Crystal	Space group	Case	Theory	Remark	Result	observed
cubic AgCu₄Tb	F4̄3m, No. 216	(111) surface, outermost layer 3 Cu, subsurface Tb	r2SCAN	-	work function 4.69 eV	-
tetragonal PPd₅Sn	P4/mmm, No. 123	(112) surface, outermost layer 2 Pd, subsurface PdSnP	r2SCAN	-	work function 4.77 eV	-
Rh2O3(II)-type alumina	-	point defect Mn_Al	r2SCAN with HSE06 band edges	further charges may be stable	unpaired electrons (charge +1) 3; unpaired electrons (charge 0) 4; unpaired electrons (charge -1) 5	-
orthorhombic AgCaO₄P	Cmcm, No. 63	(010) surface, outermost layer half a plane of O, subsurface Ag	r2SCAN	-	tensile surface stress averaged over directions 1.9 N/m	-
Cu3VO4	I-42m	-	r2SCAN	-	nearest neighbours (V–O) 1.76 Å; nearest neighbours (Cu–O) 2.02 Å	-
6H-SiC	P63mc	(11-20) surface, ending in SiC over SiC, from the bulk band edges	HSE06	-	ionization potential 6.49 eV	SiC (cubic, F-43m): ionisation energy = 7 eV (photoemission threshold)
cubic Be₁₃Ca	Fm3̄c, No. 226	(100) surface, outermost layer Ca, subsurface 2 Be and, on the other side, outermost layer 2 Be, subsurface 2 Be and 5 Be	r2SCAN	-	mean surface energy 2.04 J/m²; mean tensile surface stress averaged over directions 0.9 N/m	-
TiB	Pnma	dilute Ba solute on Ti's site	r2SCAN	-	heat of solution at saturation 7.59 eV; change of volume 11.2 Å³ per solute atom	-
HfTeS4	C2/m	-	r2SCAN+rVV10	-	formation energy -0.86 eV/atom	-
hexagonal ordered W₀.₂₅Mo₀.₇₅Se₂	P6̄m2, No. 187	neutral point defect V_W, W-rich	r2SCAN+rVV10	-	formation energy 5.44 eV	-
monoclinic K₆O₇Si₂	P2₁/c, No. 14	point defect Hᵢ, in the growth that favours it most	r2SCAN with HSE06 band edges	-	formation energy with Fermi level at valence band top (charge +1) -1.31 eV; formation energy with Fermi level at valence band top (charge 0) 2.88 eV; formation energy with Fermi level at valence band top (charge -1) 5.46 eV	-
Ag2CdO4	I41/a	Li on Cd's site	r2SCAN with HSE06 band edges	-	transition level above valence band (+1/-1) 0.65 eV; transition level below conduction band (+1/-1) 1.50 eV	-
η-CFe₆W₆	-	(110) surface, outermost layer Fe, subsurface 2 W	r2SCAN	-	work function 4.28 eV	-
tetragonal AgCdCuSiTe₄	I4̄, No. 82	point defect Mg_Cu, in the growth that favours it most	r2SCAN+rVV10 with HSE06 band edges	-	formation energy with Fermi level in mid gap 0.75 eV	-
rhombohedral Bi₂SSe₂	R3̄m, No. 166	-	HSE06	-	theoretical layer band gap 1.49 eV	-
chalcopyrite magnesium silicon phosphide	-	electron trapped by its own lattice distortion	r2SCAN	no self-trapped carrier was found	trapping energy 0.00 eV	-
c-boron nitride	-	(S_N–V_N) defect complex	PBE0	S_N–v_N(0) can rearrange into a lower defect; S_N–v_N can rearrange into a lower defect	transition level above valence band (+1/0) 3.95 eV	-
rhombohedral ordered Mg₀.₅Hg₀.₅Te	R3m, No. 160	(011̄8) surface, outermost layer MgTe (out of MgHgTe₂), subsurface MgHgTe₂, from the bulk band edges	HSE06	-	electron affinity 4.85 eV	-
Ag2HgSnTe3S	Cm	Hg vacancy	DD-RSH-CAM	further charges may be stable	transition level above valence band (0/-2) 0.35 eV; transition level below conduction band (0/-2) 0.30 eV	-
c-silicon	-	(Se_Si–Clᵢ) defect complex	r2SCAN	-	binding energy (positive if they attract) (Se_Si(0) + Cl_i(+1) → Se_Si–Cl_i(+1)) 1.36 eV	-
lanthanum oxide	-	V_La-mediated Sn_La diffusion, hexagonal, 2- charge state	RPA+ on r2SCAN's orbitals	this method missed its lab check	migration barrier (within the (0 0 1) plane) 1.86 eV	-
orthorhombic Al₂Ca₂Hf₂O₉	Pbcn, No. 60	point defect Li_Ca	r2SCAN with HSE06 band edges	further charges may be stable	zero phonon line (electron capture at charge 0) 5.30 eV; relaxation energy (electron capture at charge 0) 1.41 eV; mean phonon energy (electron capture at charge 0) 61 meV; lower bound on the Huang Rhys factor (electron capture at charge 0) 23.3; classical barrier to nonradiative capture (electron capture at charge 0) 2.69 eV; emission peak if radiative (electron capture at charge 0) 3.89 eV	-
hexagonal HfMn₆Sn₆	P6/mmm, No. 191	dilute limit of Si doping	r2SCAN	it replaces Sn	heat of solution at saturation 0.89 eV; change of volume -13.7 Å³ per solute atom	-
orthorhombic BiHf	Pmmn, No. 59	-	r2SCAN+rVV10	-	nearest neighbours (Hf–Bi) 3.04 Å	-